Computed values

TaSn2 in I4/mcm, (101) surface, 6.5 Å film by rVV10 (remark: doubtful: the cells may differ in a second way, such as a distortion that only some of them made, so their differences needn't come from the stated change) -> E$_{vac}$ − E$_F$ 4.41 eV
SnNbS$_2$Se$_2$ in C2/m, no. 12, nanosheet, number of layers: 2 by r²SCAN -> E$_{vac}$ − E$_F$ 5.59 eV
TaRuCo$_2$ intermetallic in I4/mmm, no. 139, (100) surface plane, thickness t = 5.5 Å by v2-sregTM -> E$_{vac}$ − E$_F$ 4.66 eV
CoNi$_2$Cu$_5$ intermetallic in R3m, no. 160, (11-20) surface plane, thickness t = 6.2 Å by GGA-PBEsol -> E$_{vac}$ − E$_F$ 4.58 eV
YNi$_4$Sn$_6$ intermetallic in I-42m, no. 121, (001) surface plane, thickness t = 4.6 Å by LDA -> E$_{vac}$ − E$_F$ 4.35 eV
Rh8Ni in I4/mmm, (110) surface, 16.9 Å film by r²SCAN -> E$_{vac}$ − E$_F$ 5.12 eV
ScZnIn$_2$ intermetallic in Cmcm, no. 63, (001) surface plane, thickness t = 7.4 Å by r2SCAN+rVV10 -> E$_{vac}$ − E$_F$ 4.02 eV
scandium zirconium nitride Sc$_4$ZrN$_5$ in Immm, no. 71, (010) surface plane, thickness t = 4.5 Å by HSE12s -> E$_{vac}$ − E$_F$ 2.15 eV